DFT results

Calculations on PdNiMn6N2 (space group P4/mmm, tetragonal) with r2SCAN yield a 3d-projected local density of states at the Fermi level per eV per manganese atom of 0.45, a 3d-projected local density of states at the Fermi level per eV per nickel atom of 0.50, a 4d-projected local density of states at the Fermi level per eV per palladium atom of 0.20 and a 2p-projected local density of states at the Fermi level per eV per nitrogen atom of 0.077.